Simulation summary

Cs$_{6}$PbSe$_{4}$ (P6$_{3}$mc) by r2SCAN+rVV10 -> calculated bandgap 1.89 eV
Bi$_{2}$Te (P$\bar{3}$m1) by DFT (LDA) -> E$_{f}$ -0.12 eV per atom
ScHf5 (P-62m) by r2SCAN with the coupling to phonons -> electronic specific heat coefficient γ calculated with r2SCAN 11.06 mJ/(mol K²)
ErLuIn (P63/mmc) by DFT (r2SCAN) -> shear modulus μ 36 GPa, modulus of elasticity in tension 90 GPa
Ti$_{2}$WIn(331) surface (Fm$\bar{3}$m) by DFT (r2SCAN) -> work function φ 4.31 eV
CdZn$_{4}$Te$_{5}$ (I$\bar{4}$), temperature: 300, mass of: Cd, mass: 65.4 by Boltzmann equation in the hybrid HSE06, with Cd's mass set to 65.4 -> average lattice thermal conductivity at room temperature from the Boltzmann transport equation (HSE06, mass of one element changed) 12.81 W/(m K), maximum directional κ$_{lat}$ at room temperature from the phonon BTE with HSE06 force constants and an artificial mass for one element 12.85 W/(m K), HSE06 Boltzmann-transport lattice thermal conductivity κ$_{l}$ along the poorest-conducting direction at room temperature after mass substitution on one element 12.73 W/(m K), lattice thermal conductivity anisotropy ratio κ$_{max}$/κ$_{min}$ at room temperature (BTE, HSE06, one element's mass changed) 1.01, average κ$_{L}$ without isotope scattering at room temperature (HSE06 BTE, one element's mass modified) 13.10 W/(m K), average phonon linewidth-to-frequency ratio at room temperature from the HSE06 Boltzmann transport equation with the mass of one element altered 1.05 %
AgCuGa$_{2}$Se$_{4}$ (I$\bar{4}$) by DFT (r2SCAN) -> bulk elastic modulus 64 GPa
Y$_{5}$N$_{4}$(01$\bar{1}$3) surface (P$\bar{3}$m1) by DFT (LDA) -> surface energy per unit area 1.22 J/m^2
Ni$_{2}$HfSb (P6$_{3}$/mmc) by DFT (r2SCAN) -> bulk elastic modulus 165 GPa
ScInO$_{3}$ (P6$_{3}$cm), temperature: 300 by hybrid DFT (HSE06) -> maximum directional lattice thermal conductivity κ$_{lat}$ at room temperature (BTE with HSE06 force constants) 3.39 W/(m K), average isotopically pure lattice thermal conductivity at room temperature (BTE, HSE06) 2.52 W/(m K), relative weight of the four-phonon channel in the scattering of phonons that carry heat, from HSE06-based Boltzmann transport at room temperature 11.2 %, phonon MFP at 50% of cumulative κ$_{L}$ at room temperature from the HSE06 Boltzmann transport equation 17.1 nm, lattice thermal conductivity along the a axis at room temperature from the Boltzmann transport equation with HSE06 2.07 W/(m K), κ$_{ph}$,b (300 K, HSE06 BTE) 2.07 W/(m K)
AgSnTe$_{2}$ (P4/mmm) by r2SCAN+rVV10, from the Fermi surface -> average unscreened plasma frequency 4.97 eV
L-Mg$_{2}$NF by Boltzmann equation in r2SCAN -> coherence fraction κ$_{C}$/(κ$_{P}$ + κ$_{C}$) at room temperature from r2SCAN BTE calculations 3.72 %, r2SCAN Boltzmann-transport lattice thermal conductivity anisotropy (highest/lowest direction) at room temperature 1.45, lowest principal lattice thermal conductivity at room temperature from the phonon Boltzmann equation with r2SCAN force constants 10.97 W/(m K), average relative linewidth ⟨Γ/ω⟩ at room temperature from the r2SCAN phonon Boltzmann equation 1.98 %, BTE-calculated mean phonon thermal conductivity κ$_{ph}$ at room temperature using the r²SCAN functional 14.28 W/(m K), direction-averaged κ$_{L}$ (r2SCAN, 300 K, 20 nm grains) 5.38 W/(m K)